First-principles data

DFT-PBEsol predicts that Pd2Fe3Mn2 [I4mm, No. 107] has a calculated energy gap of 0.00 eV.
DFT-HSE06 gives Sr3Ca3HfO8 [C2/m] a calculated lowest direct band-gap energy E_dir of 5.508 eV.
DFT-PBEsol gives Ni5Pt2Fe3 [P4/mmm, No. 123] a volume of 11.7 Å3/atom.
GW (G0W0@HSE06) gives nitronium nitrate (dinitrogen pentoxide) a calculated energy gap of 6.09 eV.